(0001)-oriented 4H-SiC in which every outermost silicon atom carries one hydrogen atom, etch step (*C)3Si• + CF4(g) → (*C)3SiF + CF3(g) (the dangling bond taking F from CF4), supercell cross-section 0.98 nm² by transition-state theory on rev-vdW-DF2//r2SCAN+rVV10 (remark: r2SCAN+rVV10 missed its lab check on barriers; on the hexagonally stacked one of this polytype's two terraces; semilocal DFT tends to lower or remove radicals' barriers) -> log₁₀ of the barrier-crossing rate (s⁻¹ per free site) from the gas phase at 25 °C and 1 Torr -9.3, log₁₀ of the barrier-crossing rate (s⁻¹ per free site) from the gas phase at 250 °C and 1 Torr -3.9, log₁₀ of the barrier-crossing rate (s⁻¹ per free site) from the gas phase at 600 °C and 1 Torr -0.7, log₁₀ of the surface reaction rate constant k (s⁻¹) from the adsorbed state at 25 °C -1.2
Ge(111), with one H on each top Ge atom, etch step (*Ge)GeH3 + HF(g) → *GeH + GeH3F(g) (HF breaking the last Ge-Ge back bond), 1.25 nm² cell by transition-state theory on HSE06-D3(BJ)//r2SCAN+rVV10 with a CCSD(T) cluster correction (remark: r2SCAN+rVV10 missed its lab check on barriers) -> log₁₀ of the barrier-crossing rate (s⁻¹ per free site) from the gas phase at 25 °C and 1 Torr -30.0, log₁₀ of the barrier-crossing rate (s⁻¹ per free site) from the gas phase at 250 °C and 1 Torr -16.0, log₁₀ of the barrier-crossing rate (s⁻¹ per free site) from the gas phase at 600 °C and 1 Torr -8.5, log₁₀ of the surface reaction rate constant k (s⁻¹) from the adsorbed state at 25 °C -22.7
bare c(4×4)β-reconstructed GaAs(001) surface, reaction H2Se(g) → SeH* + H* (dissociative adsorption) at the two atoms of one dimer (bare As and bare As), site: central dimer of a block, cell area: 1.28 nm² by transition-state theory on rev-vdW-DF2//r2SCAN+rVV10 (remark: r2SCAN+rVV10 missed its lab check on barriers) -> log10 r (r in s⁻¹ per free site), from the gas phase at 1 Torr and 400 °C -3.1, log10 r (r in s⁻¹ per free site), from the gas phase at 1 Torr and 550 °C -2.0, log10 r (r in s⁻¹ per free site), from the gas phase at 1 Torr and 700 °C -1.2, log10 k (s⁻¹) for barrier crossing from the adsorbed state, 400 °C 4.8
clean (10-10) surface of AlN, reaction C3H8(g) → CH(CH3)2* + H* (dissociative adsorption; CH(CH3)2 goes to the Al atom and H to the N atom) at two bonded surface atoms (bare Al and bare N), periodic surface cell, 1.23 nm² by transition-state theory on RPBE//r2SCAN+rVV10 (remark: r2SCAN+rVV10 missed its lab check on barriers) -> log10 r (r in s⁻¹ per free site), from the gas phase at 1 Torr and 1100 °C -1.8, log10 r (r in s⁻¹ per free site), from the gas phase at 1 Torr and 1350 °C -1.1, log10 r (r in s⁻¹ per free site), from the gas phase at 1 Torr and 1600 °C -0.5
(100)-oriented Si0.5Ge0.5 with a 2×1 surface whose dimer atoms each carry one H, etch step (*Ge)(*Si)GeF2 + HF(g) → (*Ge)GeF3 + *SiH (HF breaking the Ge-Si back bond; once the site has reacted with 1 HF), Ge with initial-state bonds to F at 1.75 and 1.77 Å, to Si at 2.39 Å and to Ge at 2.43 Å, 2.39 Å bond cleaving, in a 1.22 nm² cell by transition-state theory on RPBE//r2SCAN+rVV10 (remark: r2SCAN+rVV10 missed its lab check on barriers; one random arrangement of the alloy) -> log₁₀ of the barrier-crossing rate (s⁻¹ per free site) from the gas phase at 25 °C and 1 Torr -25.6, log₁₀ of the barrier-crossing rate (s⁻¹ per free site) from the gas phase at 250 °C and 1 Torr -13.3, log₁₀ of the barrier-crossing rate (s⁻¹ per free site) from the gas phase at 600 °C and 1 Torr -6.7
I/Si(100)-(2×1) with I-Si-Si-I dimers, etch step (*Si)2(*SiI)SiI + NH3(g) → (*Si)2(*SiI)Si(NH2) + HI(g) (NH3 replacing I), supercell cross-section 1.18 nm² by transition-state theory on HSE06-D3(BJ)//r2SCAN+rVV10 with a CCSD(T) cluster correction (remark: r2SCAN+rVV10 missed its lab check on barriers; a higher saddle may lie on the way; includes the strain of a crowded layer) -> log₁₀ of the barrier-crossing rate (s⁻¹ per free site) from the gas phase at 25 °C and 1 Torr -11.3, log₁₀ of the barrier-crossing rate (s⁻¹ per free site) from the gas phase at 250 °C and 1 Torr -5.7, log₁₀ of the barrier-crossing rate (s⁻¹ per free site) from the gas phase at 600 °C and 1 Torr -2.7, log₁₀ of the surface reaction rate constant k (s⁻¹) from the adsorbed state at 25 °C -5.0
α-cristobalite SiO2(101) at a hydroxyl coverage of 4.9 nm⁻² (one OH per silanol Si), reaction OH* + EtOH → OEt* + H2O (surface group's replacement), slab area 1.63 nm² per cell by transition-state theory on RPBE//r2SCAN+rVV10 (remark: not checked against measurements) -> log10 of the barrier-crossing rate in s⁻¹ per vacant site from the gas phase at 100 °C and 1 Torr -19.5, log10 of the barrier-crossing rate in s⁻¹ per vacant site from the gas phase at 200 °C and 1 Torr -15.3, log10 of the barrier-crossing rate in s⁻¹ per vacant site from the gas phase at 300 °C and 1 Torr -12.6, log10 of the barrier-crossing rate in s⁻¹ per vacant site from the gas phase at 400 °C and 1 Torr -10.6, log10 k for the surface reaction of the adsorbed reactant (k in s⁻¹, 100 °C) -11.5, log10 k for the surface reaction of the adsorbed reactant (k in s⁻¹, 200 °C) -6.6
adsorbate-free rutile GeO2(110), etch step CF4(g) → CF3 (on 1 O) + F (on 1 Ge) (CF4 breaking its C-F bond), supercell cross-section 1.07 nm² by transition-state theory on HSE06-D3(BJ)//r2SCAN+rVV10 (remark: not checked against measurements; sensitive to the slab's thickness) -> log₁₀ of the barrier-crossing rate (s⁻¹ per free site) from the gas phase at 25 °C and 1 Torr -30.6, log₁₀ of the barrier-crossing rate (s⁻¹ per free site) from the gas phase at 250 °C and 1 Torr -16.6, log₁₀ of the barrier-crossing rate (s⁻¹ per free site) from the gas phase at 600 °C and 1 Torr -9.0, log₁₀ of the surface reaction rate constant k (s⁻¹) from the adsorbed state at 25 °C -24.4, log₁₀ of the surface reaction rate constant k (s⁻¹) from the adsorbed state at 250 °C -8.8, log₁₀ of the surface reaction rate constant k (s⁻¹) from the adsorbed state at 600 °C -0.5
α-phase Al2O3(0001) surface after hydroxylation, with an areal density of bridging OH of 15.3 nm⁻², reaction O-AlMe(OiPr)* + H2O2 → O-Al(OMe)(OiPr)* + H2O (oxidant's insertion; following O-H* + AlMe2(OiPr) → O-AlMe(OiPr)* + CH4; the grafted Al is bonded to one O and one OH of the surface), periodic surface cell, 1.37 nm² by transition-state theory on RPBE//r2SCAN+rVV10 (remark: not checked against measurements) -> log10 r (r in s⁻¹ per free site), from the gas phase at 1 Torr and 200 °C -1.8, log10 r (r in s⁻¹ per free site), from the gas phase at 1 Torr and 300 °C -1.3, log10 r (r in s⁻¹ per free site), from the gas phase at 1 Torr and 400 °C -0.9, log10 k (s⁻¹) for barrier crossing from the adsorbed state, 100 °C 5.2, log10 k (s⁻¹) for barrier crossing from the adsorbed state, 200 °C 6.7, log10 k (s⁻¹) for barrier crossing from the adsorbed state, 300 °C 7.8
F/NH-terminated β-Si3N4(0001) (6.0 F/nm², 6.0 NH/nm²), etch step (*N)SiF3 + HF(g) → *NH + SiF4(g) (HF breaking the last Si-N back bond; once the site has reacted with 2 HF), supercell cross-section 1.50 nm² by transition-state theory on RPBE//r2SCAN+rVV10 (remark: r2SCAN+rVV10 missed its lab check on barriers) -> log₁₀ of the barrier-crossing rate (s⁻¹ per free site) from the gas phase at 25 °C and 1 Torr -16.4, log₁₀ of the barrier-crossing rate (s⁻¹ per free site) from the gas phase at 250 °C and 1 Torr -8.4, log₁₀ of the barrier-crossing rate (s⁻¹ per free site) from the gas phase at 600 °C and 1 Torr -4.1
ML MoS2 with 1/16 of its upper-layer S sites vacant, etch step CH3Cl(g) → CH3 (near the surface, with no covalent bond to it) + Cl (on 3 Mo) (CH3Cl breaking its C-Cl bond), supercell cross-section 1.40 nm² by transition-state theory on rev-vdW-DF2//r2SCAN+rVV10 (remark: not checked against measurements) -> log₁₀ of the barrier-crossing rate (s⁻¹ per free site) from the gas phase at 25 °C and 1 Torr -3.9, log₁₀ of the barrier-crossing rate (s⁻¹ per free site) from the gas phase at 250 °C and 1 Torr -1.2, log₁₀ of the barrier-crossing rate (s⁻¹ per free site) from the gas phase at 600 °C and 1 Torr 0.5, log₁₀ of the surface reaction rate constant k (s⁻¹) from the adsorbed state at 25 °C 0.9, log₁₀ of the surface reaction rate constant k (s⁻¹) from the adsorbed state at 250 °C 5.2, log₁₀ of the surface reaction rate constant k (s⁻¹) from the adsorbed state at 600 °C 7.5
LaF3 surface with (0001) orientation, ligand transfer F* + SiCl3(CH3) → Cl* + SiFCl2(CH3), which hands Cl to a top La atom (originally bonded to 9 F), 1.33 nm^2 surface supercell by transition-state theory on RPBE//r2SCAN+rVV10 (remark: r2SCAN+rVV10 missed its lab check on barriers; other bonds change too; this method's largest rise lies between other states) -> log10 r (r in s⁻¹ per free site) from the gas phase at 1 Torr, 150 °C -9.7, log10 r (r in s⁻¹ per free site) from the gas phase at 1 Torr, 250 °C -7.7, log10 r (r in s⁻¹ per free site) from the gas phase at 1 Torr, 350 °C -6.3